The (100) surface plane of RbNa₂Bi [Pmmn] (10.9 Å thick layer) was studied in DFT (LDA) (remark: doubtful: it includes the strain energy of another functional's geometry), where its surface energy equals 0.3 J/m2.
The (112̄0) surface plane of Zr₂W₂C₃ [R3̄m] (6.3 Å thick layer) was studied in PET-OMat-S (machine-learned potential), where its surface energy equals 2.8 J/m2.